First-principles data

Task: estimate the r2SCANh result for GaCs₃Se₃ (space group No. 12).
Answer: calculated minimum direct band gap 3.17 eV, bandgap calculated with spin–orbit coupling (SOC) 3.13 eV, density 4.22 g cm⁻³ and formation energy ΔEcp relative to the most competing phases -16 meV atom⁻¹

Task: estimate the hybrid DFT (HSE06) result for Cu2GaAlS4 (space group I-4).
Answer: calculated minimum direct band gap 2.61 eV and bandgap calculated with spin–orbit coupling (SOC) 2.61 eV

Q: What does hybrid DFT (HSE06) give for TaTe2Cl6 (space group P-1)?
A: The calculated minimum direct band gap is 1.26 eV.

Task: estimate the hybrid DFT (HSE06) result for Zn₅CdCs₂O₇ (space group No. 31).
Answer: calculated minimum direct band gap 2.34 eV and bandgap calculated with spin–orbit coupling (SOC) 2.33 eV

Q: What does hybrid DFT (HSE06) give for corundum-type Ga₂O₃?
A: The calculated minimum direct band gap is 4.89 eV, the density is 6.47 g cm⁻³ and the formation energy ΔEcp relative to the most competing phases is 29 meV atom⁻¹.
As measured, Ga2O3 (R-3c) has a smallest direct gap of 5.3 eV (α (corundum)) and a density of 6.44 g/cm³ (corundum, calculated from unit cell).

Task: estimate the r2SCAN+D4 result for LuSeCl (space group No. 59).
Answer: calculated minimum direct band gap 2.64 eV

Task: estimate the r2SCAN+rVV10 result for La₄Sb₃N (space group No. 122).
Answer: calculated minimum direct band gap 0.41 eV

Q: What does hybrid DFT (HSE06) give for RbSbTe2 (space group I-4m2)?
A: The calculated minimum direct band gap is 1.58 eV and the bandgap calculated with spin–orbit coupling (SOC) is 1.34 eV.